First-principles data

When Re3Rh5 (Pmm2) is calculated with LDA, the average volume per atom is 14 Å³/atom.
When ScGa2AlO6 (Cm) is calculated with PBE, the average volume per atom is 11 Å³/atom.
We ran PET-OMat-S (machine-learned potential) on ordered Si1.5Sn0.25Ge0.25C (P1) (+1% biaxial strain parallel to (001)) and found that its average volume per atom is 14 Å³/atom.
When ordered NbAs0.5P0.5 (Imm2) (uniaxial [001] strain of -0.75%) is calculated with PBE, the average volume per atom is 17 Å³/atom.